With an optimally tuned hybrid (PBE-based, with a spin-orbit correction), we obtain for scheelite-type potassium perrhenate a theoretical excess of the least direct gap over the band gap, by the optimally tuned hybrid of 0.00 eV.
With an optimally tuned hybrid (PBE-based, with a spin-orbit correction), we obtain for chalcopyrite magnesium silicon arsenide a theoretical excess of the least direct gap over the band gap, by the optimally tuned hybrid of 0.00 eV.
Calculations on SmAgO2 [No. 166] with an optimally tuned hybrid (PBE-based) (remark: 4f levels left out) yield a theoretical excess of the least direct gap over the band gap, by the optimally tuned hybrid of 0.36 eV, a tuned share of exact exchange at short range of 23.7 % and a spread of the Wannier function that it's tuned on of 1.29 Å².
Calculations on Nd3CuGeS7 [No. 173] with an optimally tuned hybrid (PBE-based) (remark: 4f levels left out) yield a theoretical excess of the least direct gap over the band gap, by the optimally tuned hybrid of 0.22 eV, a tuned share of exact exchange at short range of 27.7 % and a spread of the Wannier function that it's tuned on of 2.48 Å².